Computed values

compound & symmetry & functional & result & lab value \\
\hline
SnF4 & Fdd2, orthorhombic & r2SCAN+rVV10 & crystallographic density Dx 5.06 g/cm³; decomposition energy ΔEd (compound minus competing phases) 41 meV/atom; cohesive energy per atom 4.03 eV per atom & SnF4 (I4/mmm): cohesive energy 3.69 eV per atom (heats of formation); SnF4 (tetragonal, I4/mmm): density 4.78 g/cm³ (298 K) \\
Li6MgSiH4 & I4/mmm, tetragonal & DFT-r2SCAN & computed Eg (direct) 1.12 eV & - \\
MgAuAl & F-43m & DFT-r2SCAN & bulk elastic modulus 85 GPa & - \\
Li2CoTcO4 & Cm, monoclinic & r2SCAN+U & computed Eg (direct) 1.74 eV & - \\